Simulation summary

Formula & Symmetry & Functional & Result \\
\hline
YCuMg14O16 (yttrium copper magnesium oxide) & P4/mmm, tetragonal & DFT-r2SCAN & electron density-of-states effective mass 0.36 mₑ; electron effective density of states (Nc) at 300 K 5.5e+18 cm⁻³; energy separation to the next conduction band 0.99 eV; m_h* 3.8 mₑ; m_dh* 8.2 mₑ; 300 K effective density of valence-band states N_V 5.9e+20 cm⁻³ \\
Mg5MnSb4 (magnesium manganese antimonide) & P3m1, trigonal & r2SCAN+rVV10 & electron density-of-states effective mass 0.83 mₑ; electron effective density of states (Nc) at 300 K 1.9e+19 cm⁻³; ΔE to next CB (same spin) 0.13 eV; m_h* 0.51 mₑ; m_dh* 1.0 mₑ; 300 K effective density of valence-band states N_V 2.7e+19 cm⁻³ \\
C10H20N4O3 & P-1, triclinic & r2SCAN+rVV10 & electron density-of-states effective mass 1.2 mₑ; electron effective density of states (Nc) at 300 K 3.3e+19 cm⁻³; energy separation to the next conduction band 0.27 eV; m_h* 8.7 mₑ; m_dh* 7.7 mₑ; 300 K effective density of valence-band states N_V 5.3e+20 cm⁻³ \\
niobium(V) oxynitride & P1, triclinic & DFT-r2SCAN & electron density-of-states effective mass 1.9 mₑ; electron effective density of states (Nc) at 300 K 6.7e+19 cm⁻³; energy separation to the next conduction band 0.10 eV; m_h* 1.8 mₑ; m_dh* 3.4 mₑ; 300 K effective density of valence-band states N_V 1.6e+20 cm⁻³ \\
NdTeF & P4/nmm, tetragonal & DFT-r2SCAN & electron density-of-states effective mass 0.45 mₑ; electron effective density of states (Nc) at 300 K 7.6e+18 cm⁻³; energy separation to the next conduction band 1.04 eV; m_h* 0.46 mₑ; m_dh* 1.3 mₑ; 300 K effective density of valence-band states N_V 3.8e+19 cm⁻³ \\
Pb2InP3O11 & P21/c, monoclinic & DFT-r2SCAN & electron density-of-states effective mass 4.5 mₑ; electron effective density of states (Nc) at 300 K 2.4e+20 cm⁻³; energy separation to the next conduction band 0.00 eV; m_h* 12 mₑ; m_dh* 7.5 mₑ; 300 K effective density of valence-band states N_V 5.1e+20 cm⁻³ \\
PbCd2MnCl8 (lead cadmium manganese chloride) & P2/m, monoclinic & r2SCAN+U+rVV10 & electron density-of-states effective mass 0.78 mₑ; electron effective density of states (Nc) at 300 K 1.7e+19 cm⁻³; ΔE to next CB (same spin) 0.52 eV; m_h* 1.3 mₑ; m_dh* 2.3 mₑ; 300 K effective density of valence-band states N_V 8.9e+19 cm⁻³ \\
C13H8F2O & C2/c & r2SCAN+rVV10 & electron density-of-states effective mass 6.7 mₑ; electron effective density of states (Nc) at 300 K 4.3e+20 cm⁻³; energy separation to the next conduction band 0.18 eV; m_h* 37 mₑ; m_dh* 12 mₑ; 300 K effective density of valence-band states N_V 1e+21 cm⁻³ \\
CuAlF6 (copper aluminum fluoride) & R-3, rhombohedral & DFT-r2SCAN & electron density-of-states effective mass 17 mₑ; electron effective density of states (Nc) at 300 K 1.7e+21 cm⁻³; ΔE to next CB (same spin) 0.00 eV; m_h* 7.7 mₑ; m_dh* 16 mₑ; 300 K effective density of valence-band states N_V 1.6e+21 cm⁻³ \\
lanthanum gallium oxide & I4/mcm, tetragonal & DFT-r2SCAN & electron density-of-states effective mass 0.67 mₑ; electron effective density of states (Nc) at 300 K 1.4e+19 cm⁻³; energy separation to the next conduction band 0.24 eV; m_h* 1.4 mₑ; m_dh* 1.4 mₑ; 300 K effective density of valence-band states N_V 4e+19 cm⁻³ \\
Ce2ZrSe5 (cerium zirconium selenide) & Pnma, orthorhombic & DFT-r2SCAN & electron density-of-states effective mass 0.71 mₑ; electron effective density of states (Nc) at 300 K 1.5e+19 cm⁻³; ΔE to next CB (same spin) 0.11 eV; energy of the opposite-spin conduction band minimum above the CBM 0.27 eV; m_h* 16 mₑ; m_dh* 6.6 mₑ \\
K2AgF4 & P21/c & DFT-r2SCAN & electron density-of-states effective mass 10 mₑ; electron effective density of states (Nc) at 300 K 8.2e+20 cm⁻³; ΔE to next CB (same spin) 0.00 eV; energy of the opposite-spin conduction band minimum above the CBM 3.10 eV; m_h* 25 mₑ; m_dh* 15 mₑ \\
Rb2NaCrF6 & Fm-3m & r2SCAN+U & electron density-of-states effective mass 4.0 mₑ; electron effective density of states (Nc) at 300 K 2e+20 cm⁻³; ΔE to next CB (same spin) 0.18 eV; energy of the opposite-spin conduction band minimum above the CBM 0.93 eV; m_h* 22 mₑ; m_dh* 26 mₑ \\
Cs3WF8 (cesium tungsten fluoride) & I-42m, tetragonal & r2SCAN+U & electron density-of-states effective mass 2.0 mₑ; electron effective density of states (Nc) at 300 K 7.3e+19 cm⁻³; ΔE to next CB (same spin) 0.78 eV; energy of the opposite-spin conduction band minimum above the CBM 0.20 eV; m_h* 32 mₑ; m_dh* 16 mₑ \\
C14H18Cl2N6O6 & P-1 & r2SCAN+rVV10 & electron density-of-states effective mass 7.2 mₑ; electron effective density of states (Nc) at 300 K 4.8e+20 cm⁻³; energy separation to the next conduction band 0.10 eV; m_h* 4.6 mₑ; m_dh* 4.6 mₑ; 300 K effective density of valence-band states N_V 2.5e+20 cm⁻³ \\
C13H11AgClN3 & P-1, triclinic & r2SCAN+rVV10 & electron density-of-states effective mass 6.4 mₑ; electron effective density of states (Nc) at 300 K 4.1e+20 cm⁻³; energy separation to the next conduction band 0.02 eV; m_h* 9.5 mₑ; m_dh* 7.2 mₑ; 300 K effective density of valence-band states N_V 4.8e+20 cm⁻³ \\
In2UCl6 (indium uranium chloride) & P21/c, monoclinic & r2SCAN+U & electron density-of-states effective mass 18 mₑ; electron effective density of states (Nc) at 300 K 1.9e+21 cm⁻³; ΔE to next CB (same spin) 0.00 eV; energy of the opposite-spin conduction band minimum above the CBM 0.87 eV; m_h* 21 mₑ; m_dh* 8.9 mₑ \\
Sr2ScTaO6 (strontium scandium tantalum oxide) & C2/m, monoclinic & DFT-r2SCAN & electron density-of-states effective mass 1.1 mₑ; electron effective density of states (Nc) at 300 K 2.8e+19 cm⁻³; energy separation to the next conduction band 0.06 eV; m_h* 2.3 mₑ; m_dh* 5.3 mₑ; 300 K effective density of valence-band states N_V 3.1e+20 cm⁻³ \\
Sr2GdBiO6 (strontium gadolinium bismuth oxide) & P21/c, monoclinic & DFT-r2SCAN & electron density-of-states effective mass 0.64 mₑ; electron effective density of states (Nc) at 300 K 1.3e+19 cm⁻³; ΔE to next CB (same spin) 0.05 eV; m_h* 1.8 mₑ; m_dh* 3.3 mₑ; 300 K effective density of valence-band states N_V 1.5e+20 cm⁻³ \\
K2VF6 (potassium vanadium fluoride) & C2/m, monoclinic & r2SCAN+U & electron density-of-states effective mass 17 mₑ; electron effective density of states (Nc) at 300 K 1.8e+21 cm⁻³; ΔE to next CB (same spin) 0.00 eV; energy of the opposite-spin conduction band minimum above the CBM 0.71 eV; m_h* 12 mₑ; m_dh* 5.7 mₑ \\
TlBeF3 (thallium beryllium fluoride) & Pnma, orthorhombic & DFT-r2SCAN & electron density-of-states effective mass 1.1 mₑ; electron effective density of states (Nc) at 300 K 2.8e+19 cm⁻³; energy separation to the next conduction band 0.00 eV; m_h* 5.5 mₑ; m_dh* 17 mₑ; 300 K effective density of valence-band states N_V 1.8e+21 cm⁻³ \\
Ag5CuF8 (silver copper fluoride) & I-4, tetragonal & DFT-r2SCAN & electron density-of-states effective mass 9.8 mₑ; electron effective density of states (Nc) at 300 K 7.7e+20 cm⁻³; ΔE to next CB (same spin) 1.02 eV; energy of the opposite-spin conduction band minimum above the CBM 0.92 eV; m_h* 3.9 mₑ; m_dh* 2.7 mₑ \\
CsRbSr2As2 & P4mm & r2SCAN+rVV10 & electron density-of-states effective mass 0.26 mₑ; electron effective density of states (Nc) at 300 K 3.3e+18 cm⁻³; energy separation to the next conduction band 0.63 eV; m_h* 0.88 mₑ; m_dh* 0.91 mₑ; 300 K effective density of valence-band states N_V 2.2e+19 cm⁻³ \\
GaCu2DySr2O7 & Ima2, orthorhombic & DFT-r2SCAN & electron density-of-states effective mass 2.1 mₑ; electron effective density of states (Nc) at 300 K 7.7e+19 cm⁻³; ΔE to next CB (same spin) 0.00 eV; m_h* 0.58 mₑ; m_dh* 2.3 mₑ; 300 K effective density of valence-band states N_V 8.6e+19 cm⁻³ \\